We ran r2SCAN with semicore states on an O atom (bonded to 1 Ga and 2 Zn at 1.85 to 2.01 Å) in reduced-density amorphous InGaZnO$_{4}$ (ρ = 4.75 g cm⁻³) (pristine, quenched model 8) (remark: such values missed their lab check; a learned potential made the glass) and found that its C_Q (e²qQ/h) of ¹⁷O is 5.05 MHz.